Lu₂BiO₂, (101) thin film, about 7 Å thick (on the ordered crystal's own axes), with La for the outermost Lu | r2SCAN meta-GGA (remark: doubtful) | electron work function 1.79 eV
(112̄0) Ti₂GaC surface in R3m, 7.6 Å film | r2SCAN+SOC | electron work function 2.95 eV
Ru2ZnAl3 in P4/mmm, (101) surface, 11.7 Å film | GGA-PBEsol | electron work function 4.01 eV
(101) NbSiSb surface in P4/nmm, 6.6 Å film | r2SCAN meta-GGA | electron work function 4.76 eV
(100) V₁₀Mo surface in C2/m, 5.3 Å film | HSE06 hybrid DFT | electron work function 3.52 eV
(001) Y₅AuTe₄ surface in I4/m, 12.1 Å film | rMS-RPBEl | electron work function 3.02 eV
(100) SrCo₂GeP surface in I4mm, 5.7 Å film | GGA-PBEsol | electron work function 3.70 eV
(112̄0) CaAu₂AgZn₂ surface in P3̄m1, 8.9 Å film | r2SCAN meta-GGA | electron work function 3.95 eV
TiSe in P-6m2, (11-20) surface, 8.4 Å film | HSE06 hybrid DFT | electron work function 3.80 eV
(001) TiPt surface in Pnma, 10.9 Å film | GGA-PBEsol | electron work function 4.08 eV
NiTe in R3m, (11-20) surface, 10.3 Å film | r2SCAN+rVV10+SOC | electron work function 4.79 eV
(110) La₂IrPd surface in Fm3̄m, 5.0 Å film | rev-vdW-DF2 | electron work function 2.84 eV
AsSeCl, neutral Se on the Cl site (Se_Cl) in a sheet, 36-atom cell | GGA-PBEsol (remark: doubtful) | electron work function 5.90 eV
TiCr₂, (101̄0) thin film, about 8 Å thick, with Mn for the outermost Cr | DFT-LDA | electron work function 3.92 eV
(110) SmCu₂In surface in Fm3̄m, 7.1 Å film | GGA-PBEsol (remark: not the ground state) | electron work function 3.15 eV
(112̄0) Cu₃Al surface in P3m1, 6.6 Å film | GGA-PBEsol | electron work function 4.41 eV
(001) Sr₈Ag surface in I4/mmm, 8.8 Å film | HISS (remark: doubtful: the k-mesh, or the interpolation on it, may be too coarse) | electron work function 2.64 eV
(010) CoGa₂ surface in Fddd, 8.7 Å film | r2SCAN meta-GGA | electron work function 4.65 eV
(110) MgLaCuZn surface in F4̄3m, 7.3 Å film | HSE06 hybrid DFT | electron work function 3.07 eV
(100) TiCu₂ surface in Cmcm, 7.9 Å film | r2SCAN meta-GGA | electron work function 4.84 eV
(001) IrBiP surface in P2₁/c, 11.7 Å film | HSE06 hybrid DFT (remark: doubtful) | electron work function 4.61 eV
ScFe6Ge4 in R-3m, (0001) surface, 13.1 Å film | r2SCAN meta-GGA (remark: not the ground state) | electron work function 5.10 eV
(100) Fe₈Pt surface in I4/mmm, 17.1 Å film | HSE06 hybrid DFT | electron work function 3.80 eV
(101) Ba₂Cu₃BiO₆ surface in P4/mmm, 11.0 Å film | r2SCAN+rVV10 | electron work function 3.45 eV